Simulation summary

PrIrSb (Pnma) was studied in DFT-r2SCAN, where its volume equals 22.8 Å³/atom.